Formula & System & Method & Remark & Effective number of nearest neighbors of F & Average bond length of F [Å] \\
\hline
HfO$_{2}$ in the tetragonal P42/nmc structure with La replacing 12.5% of the cations and F replacing 6.25% of the anions & 0 GPa, Hf$_{28}$La$_{4}$O$_{60}$F$_{4}$ quasirandom supercell, single configuration & r²SCAN+rVV10 & the tetragonal cell is distorted, and is tetragonal only on average & 2.8 & 2.250 \\
HfO$_{2}$ in the tetragonal P42/nmc structure with Y replacing 6.25% of the cations and F replacing 3.12% of the anions & 0 GPa, Hf$_{30}$Y$_{2}$O$_{62}$F$_{2}$ quasirandom supercell, single configuration & r²SCAN+rVV10 & the tetragonal cell is distorted, and is tetragonal only on average & 2.5 & 2.178 \\